Simulation summary

Crystal, Space group, Case, Theory, Remark, e²qQ/h for ¹⁷O [MHz], Spin density integrated over the atom's Voronoi cell [electrons]
HfO₂, Pca2₁, "vacancy–Al defect pair (VO–AlHf), charge +2, spin 1/2, on the O site with 4 Hf at a mean 2.18 Å, about C1 symmetry, nucleus: O with 3 Hf at 2.05 to 2.25 Å, 2.62 Å from the atom with the most spin", r2SCAN on HSE06 geometries, the electron may be partly the host's own, 1.72, 0.073